Simulation summary

At the HSE06 with spin–orbit coupling level, electron transport in As1 Bi2 S2 [C2/m] shows a maximum S²σ/τ at 900 K for abs(S) ≥ 100 μV/K of 27 ×10¹⁰ W/(m K² s).
At the r2SCAN+U+rVV10 level, Ni1 O4 S1 [P2_1/m] (at 300 K) shows a median heat-carrier MFP of 21 nm, a median velocity of the phonons responsible for heat conduction of 2.8 km/s and a median phonon lifetime (heat-carrying modes) of 6.7 ps.
According to HSE06, Ca1 Mn1 O8 P2 Sr1 [P-1] has a high-frequency dielectric constant ε_∞ of 2.76, a n of 1.66, a double refraction of 0.024, a reflectivity below the band gap of 0.062 and an electronic polarisability of 14.8 Å³ per formula unit.
According to r2SCAN, SnTa2O6 [C2/c] has an rms displacement u_rms of Sn along [100] at T = 298 K of 0.092 Å, a b-axis RMS displacement of Sn at 298 K of 0.075 Å, a u_rms of Sn along c at 298 K of 0.107 Å, an rms displacement u_rms of Ta along [100] at T = 298 K of 0.059 Å, a b-axis RMS displacement of Ta at 298 K of 0.059 Å and a u_rms of Ta along c at 298 K of 0.058 Å.
According to r2SCAN, N12 P6 Te1 Zn4 [I-43m] (remark: signs depend on the cell's orientation) has an electrooptic constant r41 of -0.77 pm/V.
At the r2SCAN level, As1 Li1 O4 Rb2 [Cmc2_1] shows a c_V(298 K) of 0.495 J/(g K).
According to r2SCAN, ordered GaAs0.75P0.25 [P-43m] has a root mean square displacement (RMSD) of phosphorus atoms along a single axis at 0 K of 4.7 pm, a root mean square displacement (RMSD) of phosphorus atoms along a single axis at 300 K of 8.1 pm, a root mean square displacement (RMSD) of gallium atoms along a single axis at 0 K of 4.2 pm, a root mean square displacement (RMSD) of gallium atoms along a single axis at 300 K of 8.8 pm, a root mean square displacement (RMSD) of arsenic atoms along a single axis at 0 K of 3.9 pm and a root mean square displacement (RMSD) of arsenic atoms along a single axis at 300 K of 8.2 pm.
At the r2SCAN with spin–orbit coupling level, positive charge carriers (holes) in ordered MgHf0.5Zr0.5N2 [P2/m] shows a thermoelectric power (TEP) at 900 K with doping of 1e+18 per cubic centimetre of 762 μV K⁻¹, a thermoelectric power (TEP) at 900 K with doping of 1e+19 per cubic centimetre of 565 μV K⁻¹, a thermoelectric power (TEP) at 900 K with doping of 1e+20 per cubic centimetre of 368 μV K⁻¹ and a thermoelectric power (TEP) at 900 K with doping of 1e+21 per cubic centimetre of 181 μV K⁻¹.
According to r2SCAN, ErNiAl4 [Cmcm] has an energy of the highest-frequency phonon mode of 52 meV.
At the r2SCAN+rVV10 and r2SCAN level, Ga1 In1 S3 Te1 Zn1 [P1] shows an electron Fröhlich parameter α_e of 0.537, a binding energy of the electron polaron of 18 meV, a polaron effective mass m*_p (electron) of 0.23 m_e, a Fröhlich α (holes) of 1.12, a h⁺ polaron binding energy of 36 meV and a ⟨ħω_LO⟩ of 33 meV.
According to r2SCAN+rVV10 and r2SCAN, K2AgAs [Cmcm] has a ⟨ħω_LO⟩ of 18 meV.
At the r2SCAN with spin–orbit coupling level, electron transport in Cu4 P8 Si1 [I4_1/a] shows a maximum S²σ/τ at 300 K of 25 ×10¹⁰ W/(m K² s), a maximum S²σ/τ at 600 K of 48 ×10¹⁰ W/(m K² s) and a maximum S²σ/τ at 900 K of 60 ×10¹⁰ W/(m K² s).
According to r2SCAN with spin–orbit coupling, holes in LaCuOS [P4/nmm] has a thermoelectric power (TEP) at 600 K with doping of 1e+18 per cubic centimetre of 695 μV K⁻¹, a thermoelectric power (TEP) at 600 K with doping of 1e+19 per cubic centimetre of 497 μV K⁻¹, a thermoelectric power (TEP) at 600 K with doping of 1e+20 per cubic centimetre of 301 μV K⁻¹ and a thermoelectric power (TEP) at 600 K with doping of 1e+21 per cubic centimetre of 120 μV K⁻¹.
At the HSE06 with spin–orbit coupling level, electron transport in Al1 Cu1 Hf1 S4 [Imma] shows a thermoelectric power (TEP) at 900 K with doping of 1e+18 per cubic centimetre of -516 μV K⁻¹, a thermoelectric power (TEP) at 900 K with doping of 1e+19 per cubic centimetre of -328 μV K⁻¹ and a thermoelectric power (TEP) at 900 K with doping of 1e+20 per cubic centimetre of -162 μV K⁻¹.
At the HSE06 level, positive charge carriers (holes) in Er1 I1 Se1 [Pmmn] shows a thermoelectric power (TEP) at 600 K with doping of 1e+18 per cubic centimetre of 658 μV K⁻¹, a thermoelectric power (TEP) at 600 K with doping of 1e+19 per cubic centimetre of 461 μV K⁻¹, a thermoelectric power (TEP) at 600 K with doping of 1e+20 per cubic centimetre of 270 μV K⁻¹ and a thermoelectric power (TEP) at 600 K with doping of 1e+21 per cubic centimetre of 110 μV K⁻¹.
At the r2SCAN+U+rVV10 level, CsCoCl3 [P63/mmc] shows a ΔE_hull of 0.0 meV/atom and a calculated density of 3.75 g/cm^3.
According to r2SCAN, Ag1 As1 Pt1 S2 [Cmc2_1] has a directionally averaged high-frequency permittivity of 15.90.
At the r2SCAN level, Ce1 Li2 N2 [P-3m1] (at 300 K) shows a phonon thermal conductivity along the a axis of 8.5 W m-1 K-1, a phonon thermal conductivity along b of 8.5 W m-1 K-1 and a lattice thermal conductivity κ_l in the c direction of 5.7 W m-1 K-1.
At the r2SCAN with spin–orbit coupling level, electron transport in hexagonal LaCl3 [P6_3/m] (remark: The electrons are so heavy that they may hop rather than move in bands, which the calculation assumes) shows a thermoelectric power (TEP) at 300 K with doping of 1e+18 per cubic centimetre of -864 μV K⁻¹, a thermoelectric power (TEP) at 300 K with doping of 1e+19 per cubic centimetre of -666 μV K⁻¹, a thermoelectric power (TEP) at 300 K with doping of 1e+20 per cubic centimetre of -468 μV K⁻¹ and a thermoelectric power (TEP) at 300 K with doping of 1e+21 per cubic centimetre of -268 μV K⁻¹.
At the r2SCAN and HSE06 level, LiGdCl4 [I41/a] shows a frequency of the strongest IR mode of 335 cm^-1, an integrated IR intensity (strongest peak) of 585 km/mol, a combined IR intensity of all vibrational modes of 1480 km/mol and a maximum polar LO phonon wavenumber of 394 cm^-1.
According to r2SCAN+rVV10, Ba6 S5 Te1 [C2/m] (at 600 K) has a median heat-carrier MFP of 30 nm, a median velocity of the phonons responsible for heat conduction of 1.9 km/s and a median phonon lifetime (heat-carrying modes) of 14 ps.
According to HSE06 with spin–orbit coupling, electrons in CaMgGe2O6 [C2/c] has a thermoelectric power (TEP) at 600 K with doping of 1e+18 per cubic centimetre of -465 μV K⁻¹, a thermoelectric power (TEP) at 600 K with doping of 1e+19 per cubic centimetre of -271 μV K⁻¹ and a thermoelectric power (TEP) at 600 K with doping of 1e+20 per cubic centimetre of -105 μV K⁻¹.
At the r2SCAN with spin–orbit coupling level, positive charge carriers (holes) in Au1 Cu3 S2 [P1] (remark: The undoped crystal's own electrons and holes change the coefficient by 10 μV/K or more up to 10¹⁸ per cm³ at 600 K and up to 10¹⁹ at 900 K, and the second set's often at heavier doping and lower temperature too. Those values, of which some even have their sign reversed, hang on the gap, and on giving electrons and holes the same relaxation time. r2SCAN usually makes a gap too narrow. HSE06 gives these bands a gap of 1.12 eV) shows a thermoelectric power (TEP) at 300 K with doping of 1e+18 per cubic centimetre of 444 μV K⁻¹, a thermoelectric power (TEP) at 300 K with doping of 1e+19 per cubic centimetre of 250 μV K⁻¹, a thermoelectric power (TEP) at 300 K with doping of 1e+20 per cubic centimetre of 91 μV K⁻¹ and a thermoelectric power (TEP) at 300 K with doping of 1e+21 per cubic centimetre of 43 μV K⁻¹.
At the r2SCAN level, alpha-Zr [P63/mmc] (at 600 K) (remark: metallic, and in good metals electrons carry most of the heat; by r2SCAN, their part is 17 W/(m K) at 300 K; the lattice part leaves out scattering by electrons, so may be too high) shows a phonon thermal conductivity along the a axis of 6.2 W m-1 K-1, a phonon thermal conductivity along b of 6.2 W m-1 K-1 and a lattice thermal conductivity κ_l in the c direction of 5.7 W m-1 K-1.